Simulation summary

* Ir₃RhLa₂ (space group #166): r2SCAN worst-axis resistivity scaling figure of merit ρ_0 × λ 27.1 ×10⁻¹⁶ Ω m²